DFT results

## Hg$_{6}$SeTe$_{5}$ (space group P$\bar{4}$m2)
PET-OMat-S (machine-learned potential) results
average volume per atom: 35.9 Å³ per atom

## PNO (space group P32)
DFT-r2SCAN results
remark: without LO-TO splitting
highest phonon wavenumber at q = 0 (without LO–TO splitting): 1347 cm⁻¹